Computed values

## InGaNSb (space group R3m), (112̄0) facet, 3.9 Å film
vdW-DF-C09 results
remark: doubtful: it includes the strain energy of another functional's geometry
surface energy per unit area: 0.48 J m⁻²

## LiNb₂O₅ (space group Pmmn), (010) facet, 6.1 Å film
MACE-MPA-0 (machine-learned potential) results
surface energy per unit area: 0.68 J m⁻²

## LaPd₂Al₂ (space group P4/nmm), (100) facet, 6.6 Å film
PBE results
remark: doubtful: it includes the strain energy of another functional's geometry
surface energy per unit area: 1.17 J m⁻²

## BaSrO2 (space group P4/mmm), (110) surface, 10.9 Å film
PBE+rVV10L results
remark: doubtful: it includes the strain energy of another functional's geometry
surface energy per unit area: 0.46 J m⁻²